Simulation summary

Within PBEsol, K3BrCl2F6 (space group C2/m) is found to have a formation energy of -1.8 eV per atom.
Within r2SCAN, Ba4RhAsBrCl (space group P2/m) (+1% uniaxial strain along [010]) is found to have a lowest optical phonon at the zone centre (negative if imaginary) of 25.39 cm⁻¹.
In3BP3Sb (space group P3m1) was studied in PET-OMAD-S (machine-learned potential), where its volume equals 24 Å³ per atom.
Within LDA, ordered Mg0.5Hg0.5S (space group Cm) is found to have a volume of 21 Å³ per atom.